DFT results

In-Ga-Zn oxide (amorphous, 1:3:2 metal atomic ratio), O atom (bonded to 3 Ga; 3.75 Å from the defect) at an O vacancy holding two H (charge 0; as two H on metals; the missing O was bonded to 2 Ga and 1 Zn; nearest metals Ga at 1.7 Å, Zn at 2.0 Å, Ga at 2.0 Å, Ga at 3.1 Å and In at 3.4 Å)
functional: DFT-r2SCAN
remark: not checked against measurements; a learned potential made the glass; with the core hole its sign may differ
O 1s binding energy shift without final-state effects, relative to the O average in the defect-free film: 0.45 eV
defect-induced initial-state shift in the O 1s binding energy of the same atom: -0.03 eV

As substituting for Si at the coincidence interface of B20 CoSi(001) with Ta-terminated WC-type TaN(0001), one solute atom per 1.54 nm², matched at 8:21 surface cells, rotated by 0°, TaN strained by -0.5% and -1.5%
functional: DFT-PBEsol
remark: not checked against measurements; an idealized interface, with no sites tried inside the TaN; the interface was relaxed in a higher electronic state
impurity segregation energy at the most favourable site with respect to a substitutional lattice site in bulk CoSi (negative = exothermic): -0.58 eV

cleavage of the Si(SiH3)2–H bond in gas-phase SiH(SiH3)2
functional: B2GP-PLYP-D3(BJ)//ωB97X-D3(BJ)
remark: not checked against measurements
ΔE_diss(0 K): 3.08 eV

splitting of chemisorbed CH2CC into adsorbed CHCC and a hydrogen adatom on Si-terminated CoSi2(111)
functional: rev-vdW-DF2
length of the breaking C-H bond in the transition state: 1.63 angstrom
imaginary frequency of the transition state (magnitude, rigid slab): 850 1/cm
q_Bader(ads) at the TS: -1.67 e
ZPE difference between transition state and initial state: -0.17 eV